First-principles data

When Sc2YAl2N5 [R-3m] is calculated with DFT (LDA), the theoretical minimum vertical band gap is 1.256 eV.